First-principles data

At the DFT (r2SCAN) level, Zn-site In (InZn) in Ge1 Li2 Zn1 (space group F-43m) (1/8 substitution) (remark: doubtful) shows a DOS near E<sub>F</sub> (about ±0.4 eV) of 0.137 states/eV per atom.